{"formula": "tetragonal CaSnS2", "sg": "P4/mmm, No. 123", "xc": "GGA-PBEsol", "ΔHf [eV atom⁻¹]": -1.4}
{"formula": "rhombohedral Sn2AsSe", "sg": "R-3m, No. 166", "xc": "HSE", "remark": "doubtful: it includes the strain energy of another functional's geometry", "ΔHf [eV atom⁻¹]": -0.2}
{"formula": "TiTaCo2Ge2", "sg": "P4mm", "xc": "r²SCAN", "ΔHf [eV atom⁻¹]": -0.4}
{"formula": "In2Al4P3Sb3", "sg": "P3m1", "xc": "OFR2", "remark": "doubtful: it includes the strain energy of another functional's geometry", "ΔHf [eV atom⁻¹]": -0.3}
{"formula": "orthorhombic Ru3PdAl4", "sg": "Pmmm, No. 47", "xc": "WC", "remark": "doubtful: it includes the strain energy of another functional's geometry", "ΔHf [eV atom⁻¹]": -0.8}
{"formula": "orthorhombic Au2GeTe3", "sg": "Cmc2_1, No. 36", "xc": "HSE06+D3(BJ)", "remark": "doubtful: the cells may differ in a second way, such as a distortion that only some of them made, so their differences needn't come from the stated change", "ΔHf [eV atom⁻¹]": 0.0}
{"formula": "rhombohedral CaYB2O6", "sg": "R-3, No. 148", "xc": "MACE-MPA-0 (machine-learned potential)", "ΔHf [eV atom⁻¹]": -2.9}
{"formula": "HfRuCoGa", "sg": "F-43m", "xc": "GGA-PBEsol", "ΔHf [eV atom⁻¹]": -0.6}
{"formula": "rhombohedral Sc2Zr3Zn2", "sg": "R3m, No. 160", "xc": "r²SCAN", "ΔHf [eV atom⁻¹]": -0.2}
{"formula": "trigonal ordered Ba0.5Sr0.5CaOTe", "sg": "P3m1, No. 156", "xc": "HSE", "ΔHf [eV atom⁻¹]": -2.1}
{"formula": "CaSnI4", "sg": "C2/m", "xc": "r2SCAN+rVV10", "ΔHf [eV atom⁻¹]": -1.5}
{"formula": "orthorhombic ordered Cs2AuSb0.5P0.5", "sg": "Amm2, No. 38", "xc": "PET-OMat-S (machine-learned potential)", "ΔHf [eV atom⁻¹]": -0.5}
{"formula": "B20 RhSn", "xc": "AM05", "remark": "doubtful: it includes the strain energy of another functional's geometry", "ΔHf [eV atom⁻¹]": -0.5}
{"formula": "hexagonal NbMoPt6", "sg": "P-6m2, No. 187", "xc": "GAM", "ΔHf [eV atom⁻¹]": -0.3}
{"formula": "orthorhombic ordered Si0.375Ge0.625", "sg": "Amm2, No. 38", "xc": "PET-OMat-S (machine-learned potential)", "ΔHf [eV atom⁻¹]": 0.0}
{"formula": "orthorhombic TaNb2Cr2Mo", "sg": "Cmmm, No. 65", "xc": "GGA-PBEsol", "ΔHf [eV atom⁻¹]": 0.1}